First-principles data

With TM, we obtain for K2TaBiO6 (No. 225) a CBM effective mass of 0.27 m_e.
Calculations on Zr2Si (No. 140) with HSE yield a DOS within ~0.4 eV of E_F of 0.354 states/eV per atom.
With r2SCAN+SOC, we obtain for Ti3PtN (No. 221) a DOS within ~0.2 eV of E_F of 0.600 states/eV per atom.
Calculations on Ca2MgNSb (No. 123) with HSE yield a mean atomic volume of 21 Å³/atom.